First-principles data

compound & symmetry & system & experiment & functional & result \\
\hline
Ag$_2$TlNa$_3$O$_6$ & C2/m, No. 12 & - & - & r²SCAN+rVV10 & crystal density 6.32 g/cm³; energy above the convex hull of competing phases 53 meV atom⁻¹; E$_{coh}$ 3.37 eV atom⁻¹ \\
Cr$_2$FeRbO$_8$ & C2/m, No. 12 & - & - & r2SCAN & crystal density 3.25 g/cm³; energy above the convex hull of competing phases -29 meV atom⁻¹; E$_{coh}$ 4.82 eV atom⁻¹ \\
Na2Li2PbO4 & C2/m & - & - & r2SCAN & crystal density 4.86 g/cm³; energy above the convex hull of competing phases 28 meV atom⁻¹; E$_{coh}$ 3.78 eV atom⁻¹ \\
NiY$_2$Ge$_2$ & C2/m, No. 12 & - & - & PBEsol & crystal density 6.61 g/cm³; electronic density of states at the Fermi level N(E$_F$) 0.84 per eV per atom \\
TiIn$_2$Br$_6$ & P4/mnc, No. 128 & - & - & r2SCAN & crystal density 4.55 g/cm³; energy above the convex hull of competing phases 23 meV atom⁻¹; E$_{coh}$ 3.05 eV atom⁻¹ \\
HfZnN$_2$ & P6$_3$mc, No. 186 & - & - & r2SCAN & crystal density 9.36 g/cm³; energy above the convex hull of competing phases -66 meV atom⁻¹; E$_{coh}$ 5.52 eV atom⁻¹ \\
Pb$_2$KRbS$_3$ & P$\bar{1}$, No. 2 & - & - & r²SCAN+rVV10 & crystal density 4.88 g/cm³; energy above the convex hull of competing phases -3 meV atom⁻¹; E$_{coh}$ 3.41 eV atom⁻¹ \\
wurtzite LiCl & - & - & LiCl (NaCl structure, Fm-3m): cohesive energy = 3.42 eV per atom; LiCl (cubic, Fm-3m): density = 2.07 g/cm³ (298 K) & r2SCAN & crystal density 1.72 g/cm³; energy above the convex hull of competing phases -1028 meV atom⁻¹; E$_{coh}$ 3.51 eV atom⁻¹ \\
Li5Sn & Immm & - & - & r2SCAN & crystal density 2.39 g/cm³; E$_{coh}$ 2.18 eV atom⁻¹; electronic density of states at the Fermi level N(E$_F$) 0.24 per eV per atom \\
Cr$_2$SbO$_6$B & R3, No. 146 & - & - & r2SCAN & crystal density 4.45 g/cm³; energy above the convex hull of competing phases 52 meV atom⁻¹; E$_{coh}$ 5.45 eV atom⁻¹ \\
Ca2Mn2SbAs3 & Pmn21 & - & - & r²SCAN+rVV10 & crystal density 5.07 g/cm³; energy above the convex hull of competing phases 17 meV atom⁻¹; E$_{coh}$ 3.79 eV atom⁻¹; electronic density of states at the Fermi level N(E$_F$) 0.06 per eV per atom \\
HgTh$_3$N & Pm$\bar{3}$m, No. 221 & - & - & r2SCAN & crystal density 12.20 g/cm³; E$_{coh}$ 5.37 eV atom⁻¹; electronic density of states at the Fermi level N(E$_F$) 0.882 per eV per atom \\
SrBr$_2$ & Pnma, No. 62 & - & SrBr2 (P4/n): cohesive energy = 264.7 kcal/mol; SrBr2 (tetragonal, P4/n): density = 4.216 g/cm³ (298 K) & r2SCAN & crystal density 3.90 g/cm³; energy above the convex hull of competing phases -829 meV atom⁻¹; E$_{coh}$ 3.91 eV atom⁻¹ \\
Al$_5$Tc$_2$ & C2/m, No. 12 & - & - & r2SCAN & crystal density 5.46 g/cm³; energy above the convex hull of competing phases 35 meV atom⁻¹; E$_{coh}$ 4.84 eV atom⁻¹; electronic density of states at the Fermi level N(E$_F$) 0.22 per eV per atom \\
GaLiH$_4$ & Cc, No. 9 & spin-unpolarized & - & r2SCAN & crystal density 1.56 g/cm³; E$_{coh}$ 2.43 eV atom⁻¹ \\
ReMoSi$_4$ & P4/mmm, No. 123 & - & - & r2SCAN & crystal density 8.28 g/cm³; energy above the convex hull of competing phases 94 meV atom⁻¹; E$_{coh}$ 5.64 eV atom⁻¹; electronic density of states at the Fermi level N(E$_F$) 0.32 per eV per atom \\
CoAgF$_3$ & P$\bar{1}$, No. 2 & - & - & r²SCAN+U & crystal density 5.35 g/cm³; energy above the convex hull of competing phases 40 meV atom⁻¹ \\
MgB$_2$O$_4$ & I$\bar{4}$, No. 82 & - & - & r2SCAN & crystal density 3.15 g/cm³ \\
Ni$_3$FeTmB$_4$ & Pmn2$_1$, No. 31 & - & - & PBE & crystal density 8.37 g/cm³; electronic density of states at the Fermi level N(E$_F$) 0.46 per eV per atom \\
FeMnSb & F$\bar{4}$3m, No. 216 & - & - & r2SCAN & crystal density 7.11 g/cm³; E$_{coh}$ 3.47 eV atom⁻¹; electronic density of states at the Fermi level N(E$_F$) 0.421 per eV per atom \\
YNaS$_2$ & R$\bar{3}$m, No. 166 & - & - & r²SCAN+rVV10 & crystal density 3.27 g/cm³; energy above the convex hull of competing phases -150 meV atom⁻¹; E$_{coh}$ 5.06 eV atom⁻¹ \\
SnCa$_5$ & I4/mcm, No. 140 & - & - & PBE & crystal density 2.34 g/cm³; E$_{coh}$ 2.32 eV atom⁻¹; electronic density of states at the Fermi level N(E$_F$) 0.71 per eV per atom \\
Co$_2$Fe$_2$KAs$_4$ & P2/m, No. 10 & - & - & r2SCAN & crystal density 4.60 g/cm³; E$_{coh}$ 3.64 eV atom⁻¹; electronic density of states at the Fermi level N(E$_F$) 0.245 per eV per atom \\
FeCaAs$_2$ & P4/nmm, No. 129 & - & - & r2SCAN & crystal density 5.11 g/cm³; E$_{coh}$ 3.84 eV atom⁻¹ \\
Y2FeBr2 & P-3m1 & no spin & - & r²SCAN+rVV10 & crystal density 5.12 g/cm³; E$_{coh}$ 4.11 eV atom⁻¹; electronic density of states at the Fermi level N(E$_F$) 1.216 per eV per atom \\
YPtSn & P-62m & - & - & r2SCAN & crystal density 10.32 g/cm³; E$_{coh}$ 5.35 eV atom⁻¹; electronic density of states at the Fermi level N(E$_F$) 0.381 per eV per atom \\
Co3VSe4 & P-43m & - & - & r2SCAN & crystal density 5.21 g/cm³; energy above the convex hull of competing phases 113 meV atom⁻¹; E$_{coh}$ 4.01 eV atom⁻¹; electronic density of states at the Fermi level N(E$_F$) 0.36 per eV per atom \\
ZrPtSe$_2$S$_2$ & R$\bar{3}$m, No. 166 & - & - & r²SCAN+D4 & crystal density 6.05 g/cm³ \\
Sb & Pm$\bar{3}$m, No. 221 & - & Sb (R-3m): cohesive energy = 2.69 eV per atom; Sb (rhombohedral, R-3m): density = 6.6 g/cm³ & PBE & crystal density 6.73 g/cm³; energy above the convex hull of competing phases 53 meV atom⁻¹; E$_{coh}$ 2.64 eV atom⁻¹; electronic density of states at the Fermi level N(E$_F$) 0.52 per eV per atom \\
Cd$_4$CaO$_5$ & I4/m, No. 87 & - & - & r2SCAN & crystal density 7.20 g/cm³; energy above the convex hull of competing phases -3 meV atom⁻¹; E$_{coh}$ 3.72 eV atom⁻¹ \\
Ga$_5$Pd$_{13}$ & C2/m, No. 12 & - & - & PBE & crystal density 10.59 g/cm³; energy above the convex hull of competing phases -2 meV atom⁻¹; E$_{coh}$ 3.95 eV atom⁻¹; electronic density of states at the Fermi level N(E$_F$) 0.26 per eV per atom \\
HfMoTe2S2 & P3m1 & - & - & r2SCAN & crystal density 6.36 g/cm³; E$_{coh}$ 4.79 eV atom⁻¹; electronic density of states at the Fermi level N(E$_F$) 0.094 per eV per atom \\